DFT results

At the HSE06 level, AlAs [P6_3mc] shows a calculated band gap of 2.30 eV. In the lab, AlAs (cubic, F-43m) shows a band gap of 2.16 eV (indirect).
According to HSE06, TeO2 [Fdd2] has a calculated band gap of 4.66 eV. When TeO2 (amorphous) is measured, the optical gap is 3.79 eV (bulk glass).
According to r2SCAN+rVV10, NdYIn2O6 [P31m] (remark: 4f levels left out) has a calculated band gap of 2.61 eV.
According to r2SCANh, LiHfO(AsO4) [Pnma] has a calculated band gap of 5.63 eV.
At the HSE06 level, GaY2SbO7 [Imma] shows a calculated band gap of 4.35 eV.
According to HSE06, CuSrBS4 [I-4] has a calculated band gap of 0.70 eV.
According to HSE06, Cs2Mg8Te9 [Pm-3m] has a calculated band gap of 1.77 eV.
At the HSE06 level, BeAlCrSe4 [Imma] shows a calculated band gap of 1.69 eV.